First-principles data

a (100)-oriented Hf3Si2 surface (P4/mbm, tetragonal) was studied in RPA, on RPBE's structures, where its adsorption energy of CO in the RPA equals -2.80 eV.

Within RPA, on RPBE's structures, a (001)-oriented YPaRh2 surface (P2_1/m, monoclinic) is found to have an adsorption energy of CO in the RPA of -2.00 eV.

Within RPA, on RPBE's structures, the (010) surface of TaWB (Cmcm) (sites: 2) is found to have an adsorption energy of CO in the RPA of -1.06 eV.

Within RPA, on RPBE's structures, the (001) surface of MnGaSi (I4/mmm) is found to have an adsorption energy of CO in the RPA of -0.19 eV.

Within RPA, on RPBE's structures, the (001) surface of ScRu4Sn3 (I4/mmm) is found to have an adsorption energy of CO in the RPA of -0.98 eV.

a (100)-oriented rock-salt TiC surface (Fm-3m, cubic) was studied in RPA, on RPBE's structures, where its adsorption energy of CO in the RPA equals -0.67 eV.

Within RPA, on RPBE's structures, the (110) surface of TiTc2 (I4/mmm) (sites: 2) is found to have an adsorption energy of CO in the RPA of -1.93 eV.

Within the study of adsorption in the RPA (on RPBE's orbitals and r2SCAN's structures), a (112)-oriented YPt2Al2 surface (I4/mmm, tetragonal) (sites: 2) is found to have an adsorption energy of CO in the RPA of -0.63 eV and an energy of CO on one atom less that at its best other site, in the RPA of -0.18 eV.

Within RPA, on RPBE's structures, a (11-1)-oriented Ti4CN surface (P2_1/c, monoclinic) is found to have an adsorption energy of CO in the RPA of -2.27 eV.

a (001)-oriented PrRuSi surface (P4/nmm, tetragonal) was studied in RPA, on RPBE's structures, where its adsorption energy of CO in the RPA equals -0.58 eV.

Within RPA, on RPBE's structures, a (311)-oriented MoRu2 surface (Cmcm, orthorhombic) (sites: 2) is found to have an adsorption energy of CO in the RPA of -1.98 eV.

Within RPA, on RPBE's structures, the (111) surface of HfIr3 (Pm-3m) is found to have an adsorption energy of CO in the RPA of -1.85 eV.

Within the study of adsorption in the RPA (on RPBE's orbitals and r2SCAN+rVV10's structures), a (100)-oriented Ag2SnTe2Se surface (Cmc2_1, orthorhombic) (sites: 1) is found to have an adsorption energy of CO in the RPA of 0.00 eV.

The (001) surface of D022 TaAl3 (I4/mmm) (sites: 2) was studied in RPA, on RPBE's structures, where its adsorption energy of CO in the RPA equals -1.50 eV.

a (010)-oriented VCr2C surface (Cmcm, orthorhombic) was studied in RPA, on RPBE's structures, where its adsorption energy of CO in the RPA equals -2.29 eV.

The (111) surface of NbWB2 (Amm2) was studied in RPA, on RPBE's structures, where its adsorption energy of CO in the RPA equals -1.48 eV.